{"compound": "BiNi2Mg", "space_group": "Fm-3m", "method": "r2SCAN+rVV10", "D_calc [g cm⁻³]": 9.46, "energy above the lowest-energy combination of other phases [meV atom⁻¹]": 196, "E_coh per atom [eV/atom]": 3.51, "DOS at the Fermi level [per eV per atom]": 0.43}
{"compound": "Al2BN3", "space_group": "Cmc2_1", "method": "r2SCAN meta-GGA", "D_calc [g cm⁻³]": 3.39, "energy above the lowest-energy combination of other phases [meV atom⁻¹]": 192, "E_coh per atom [eV/atom]": 5.98}
{"compound": "V2HfO5", "space_group": "P2_1/c", "method": "r2SCAN+U", "D_calc [g cm⁻³]": 6.99, "energy above the lowest-energy combination of other phases [meV atom⁻¹]": 28}
{"compound": "Mo2Te3", "space_group": "P-1", "method": "r2SCAN+rVV10", "D_calc [g cm⁻³]": 8.23, "energy above the lowest-energy combination of other phases [meV atom⁻¹]": 166, "E_coh per atom [eV/atom]": 4.03, "DOS at the Fermi level [per eV per atom]": 0.33}
{"compound": "CrAuGeTe5", "space_group": "Pm", "method": "r2SCAN+rVV10", "D_calc [g cm⁻³]": 7.18, "E_coh per atom [eV/atom]": 3.20, "DOS at the Fermi level [per eV per atom]": 0.143}
{"compound": "In2MgSr2N4", "space_group": "C2/m", "method": "r2SCAN meta-GGA", "D_calc [g cm⁻³]": 5.49, "energy above the lowest-energy combination of other phases [meV atom⁻¹]": 52, "E_coh per atom [eV/atom]": 3.83}
{"compound": "Ru2SrAs2", "space_group": "I4/mmm", "method": "r2SCAN meta-GGA", "D_calc [g cm⁻³]": 7.34, "energy above the lowest-energy combination of other phases [meV atom⁻¹]": -117, "E_coh per atom [eV/atom]": 4.79, "DOS at the Fermi level [per eV per atom]": 0.33}
{"compound": "Re2Ti2Ba5O13", "space_group": "Cmcm", "method": "r2SCAN meta-GGA", "D_calc [g cm⁻³]": 7.47, "energy above the lowest-energy combination of other phases [meV atom⁻¹]": 19, "E_coh per atom [eV/atom]": 6.13}